HSE06 run on rubidium aluminum phosphide RbAlP (space group C2/m, No. 12), -1.6% [010] uniaxial strain finished: maximum first-shell bond length around rubidium = 3.978 angstrom, avg. transverse strain εT = 0.351 %
r2SCAN run on intermetallic YRu2Zn3 (space group P6/mmm, No. 191) finished: mean atomic volume = 16.4 Å^3/atom
HISS run on C24H56BiI9N4 (space group P-1, No. 2), +1.5% [010] uniaxial strain finished: effective mass of electrons = 4.50 m_e
TASK run on intermetallic MnCo2Al (space group Fm-3m, No. 225), +0.75% (001) biaxial strain finished: N(E) within ~0.2 eV of EF = 0.685 states/eV per atom, mean Fermi velocity ⟨vF⟩ = 3.183 10⁵ m/s, near-EF spin polarization = -36.77 %, max. atomic spin moment ms = 3.302 μ_B
mBEEF run on intermetallic La4RhAg3 (space group Pmm2, No. 25), -2.25% biaxial strain in (100), no Poisson relaxation finished: N(E) within ~0.2 eV of EF = 0.787 states/eV per atom
evGW0@r²SCAN run on C3H5N9 (space group P-1, No. 2) finished: calculated bandgap = 6.79 eV
GFN1-xTB (tight binding) run on pyrite-type SiN2, +2.4% biaxial strain in (001), no Poisson relaxation (remark: doubtful) finished: hole effective mass mh* harmonically averaged over directions = 1.201 m_e
SevenNet-l3i5 (machine-learned potential) run on KVTe2O8 (space group C2/m) finished: lowest optical phonon frequency at Γ (imaginary shown as negative) = 38.75 cm⁻¹
PBEsol run on intermetallic Au4CuAg4 (space group I-42m, No. 121), in the unit cell of Au4CuIn4 finished: mean distance to the closest neighbouring atom = 2.606 angstrom, average distance from the Ag site to its 7 nearest neighbors = 2.932 angstrom
r²SCAN+D3(BJ) run on Hf3S5Te (space group P3m1, No. 156), +2.4% (0001) biaxial strain finished: strain component in the direction normal to (0001) = -1.124 %
BLYP run on ZrBiLaSrO6 (space group R3, No. 146) finished: mean atomic volume = 17.1 Å^3/atom
HSE06 run on LaZrNi2Ge2 (space group P-3m1) (remark: doubtful: it includes the strain energy of another functional's geometry) finished: enthalpy of formation = -0.87 eV atom⁻¹